Calculations on anhydrous magnesium sulfate (#167) with r2SCAN meta-GGA yield a G of 45 GPa and a modulus of elasticity in tension of 117 GPa.
With r2SCAN+rVV10, we obtain for Mo₂SeTe₃ (#194) a G of 29 GPa and a modulus of elasticity in tension of 71 GPa.
With r2SCAN meta-GGA, we obtain for Al₂Cd₂Cu₃GaSe₂Te₈Zn₂ (#5) a G of 24 GPa and a modulus of elasticity in tension of 62 GPa.
With r2SCAN+rVV10, we obtain for NaSbTa₂ (#129) a G of 25 GPa and a modulus of elasticity in tension of 64 GPa.
Calculations on Ce3CdAlS7 (P63) with r2SCAN meta-GGA yield a G of 27 GPa and a modulus of elasticity in tension of 68 GPa.
Calculations on InSi₂Tb₆ (#71) with r2SCAN meta-GGA yield a G of 37 GPa and a modulus of elasticity in tension of 93 GPa.
Calculations on AgBi₂Te₄ (#166) with r2SCAN+rVV10 yield a G of 9 GPa and a modulus of elasticity in tension of 24 GPa.
Calculations on BiGeHOSe₃Sr (#12) with r2SCAN+rVV10 yield a G of 17 GPa and a modulus of elasticity in tension of 44 GPa.